Computed values

## adsorbed MoO2(acac) on the molybdenum (321) surface, acac: acetylacetonate
rev-vdW-DF2 results
shortest adsorbate-surface Mo-Mo bond length: 2.63 angstrom
d_min(C–Mo), adsorbate C to surface Mo: 2.27 angstrom
d_min(O–Mo), adsorbate O to surface Mo: 1.99 angstrom
d_min(H–Mo), adsorbate H to surface Mo: 2.08 angstrom
longest C-C bond length in the adsorbate: 1.51 angstrom
largest Mo-O bond length inside the adsorbate: 2.15 angstrom

## SiH3I* → SiH2I* + H* on Cu(111)
RPBE//rev-vdW-DF2 results
remark: not checked against measurements
ΔEr (each adsorbed species calculated separately): -0.66 eV

## amorphous SiO2 with 4.1 Si-CH3 per nm², etch step (*O)3Si(CH3) + HF(g) → (*O)3SiF + CH4(g) (HF replacing CH3), at a site where one Si atom starts bonded to O at 1.62, O at 1.64, O at 1.67, C at 1.85 Å, 1.45 nm² cell
ωB97M-V//r²SCAN+rVV10 results
remark: r2SCAN+rVV10 missed its lab check on barriers; may include the release of crowding strain; one patch of a glass that a learned potential made; one site of one small amorphous model
Ea from the adsorbed state: 1.93 eV
energy of the transition state relative to the isolated reactants: 1.53 eV
activation energy of the reverse reaction, measured from the adsorbed products: 3.37 eV

## gaseous Ru(allyl)(CO)3⁻, singlet, anion of: (allyl)tricarbonylruthenium
ωB97X-D3(BJ) results
stockholder (Hirshfeld) charge on Ru: 0.19 e
allyl ligand charge (Hirshfeld): -0.45 e
minimum Hirshfeld charge on a single CO ligand: -0.25 e
max. signed Hirshfeld charge on one CO ligand: -0.24 e

## freestanding (-111)-oriented monoclinic HfO2 (P21/c) thin film with a thickness of 6 cation layers, 2 substitutional Gd (surface-layer Hf site) and 1 V_O per 44 Å² supercell, clean slab
PBEsol on r²SCAN+rVV10 geometries results
remark: the same calculation in r2SCAN+rVV10 missed its lab check
dopant segregation energy ΔE_seg from the slab centre (negative when favoured): -1.181 eV per Gd

## Ru (0001), bare, HfI4 adsorbed on a full inhibitor layer of (dimethylamino)trimethylsilane (bound by SiMe3(NMe2) → SiC5H14N* + ½ H2; 1.9 per nm²), less one molecule per cell,, supercell area of 1.57 nm²
r²SCAN+rVV10 results
remark: not checked against measurements
non-dissociative adsorption energy (negative if bound): -4.97 eV

## three-step thermal ALD of CoAl from successive exposures of Al/Co-terminated CoAl(110) to [Co(iPr-dad)2], AlCl3 and H2, doses: 10 Pa for 2 s then 100 Pa for 10 s then 100 Pa for 10 s, with 5 s purges, iPr-dad: 1,4-diisopropyl-1,4-diazabutadiene
a mean-field microkinetic model on r²SCAN+rVV10//rev-vdW-DF2 (worse than guessing on published processes) results
remark: this model missed its lab check; the model has no sink for the precursor's carbon, so any that stays limits growth; the slab's lower magnetic state isn't used; no growth of CoAl, with solid AlN favoured; that may be false, as this functional puts deposition too far uphill; not yet steady
net growth per cycle of aluminum at a deposition temperature of 300 °C: 0.00 atoms/nm²
net growth per cycle of cobalt at a deposition temperature of 300 °C: 0.083 atoms/nm²

## gas-phase reaction Al(EtCp)Cl2 → Al(CH3)Cl2 + cyclo[C(CH2)CHCHCHCH]
CCSD(T)//PBE0-D3(BJ) results
remark: the same calculation in ωB97M-V missed its lab check on main-group barriers; a bond opens before this saddle, over an unknown barrier
Eyring activation enthalpy at 298 K (single step): 211.0 kJ/mol

## pristine (010) facet of Pnma NiSi (smallest lattice constant b), F atom (bonded to Si of the surface) of reacted SiF2 (split into FSi (on Ni and Si) and F (on Si)), at a coverage of 0.89/nm²
RPBE ΔSCF on r²SCAN+rVV10 geometries results
remark: not checked against measurements; the thin slab distorts; the surface is metastable, as it has a lower form; other products may be lower
F 1s XPS chemical shift referenced to F bonded to Si in the free SiF2 molecule after addition of the adsorbate-free surface's work function: -3.51 eV

## pristine NiAl(110), C atom (bonded to H and 2 C; one of 5 alike) of intact adsorbed aniline, at a coverage of 1.08/nm²
RPBE ΔSCF on r²SCAN+rVV10 geometries results
remark: its lab check passed, but had no case like this
C 1s binding energy (referenced to the Fermi level, calibrated to one measured line): 284.62 eV

## regular As-As bond near the Al2O3/As-terminated In0.5Ga0.5As(001) interface, 1.2 Å into the In0.5Ga0.5As from interface 2, the lower As-terminated (001) face of In0.5Ga0.5As against Al2O3, total charge +1, reaction: among the atoms of As-H-As, a step that breaks As-As and As-H and forms As-As and O-H
r²SCAN + transition-state theory with a kT/h prefactor results
remark: one path at one site in one model; a more direct path may be much lower; more than one step, with one saddle converged; not checked against measurements
log10(kf/s⁻¹) with zero-point energy correction at 125 °C: -8.9
log10(kf/s⁻¹) with zero-point energy correction at 400 °C: 0.2
zero-point-corrected log10 of the reverse reaction rate in s⁻¹ at 125 °C: 7.1
zero-point-corrected log10 of the reverse reaction rate in s⁻¹ at 400 °C: 9.7

## amorphous InGaZnO4 of low density (4.75 g/cm³), Ga atom (bonded to 4 O; 3.47 Å from the defect) at an O vacancy (charge 0; the missing O was bonded to 1 In, 1 Ga and 1 Zn; nearest metals Ga at 1.5 Å, In at 1.9 Å, Zn at 2.2 Å, Ga at 3.3 Å and Ga at 3.4 Å)
r2SCAN results
remark: not checked against measurements; a learned potential made the glass; with the core hole its sign may differ
ΔEB(Ga 1s, initial state) with respect to the pristine-film Ga average: -0.20 eV
change in the atom's initial-state Ga 1s binding energy on introducing the defect: -0.09 eV